First-principles data

[PBE] rhombohedral WPb3O6 [R3]: energy of formation = -1.55 eV/atom
[r2SCAN] monoclinic W3Ba2Rb2O12 [C2]: energy of formation = -2.64 eV/atom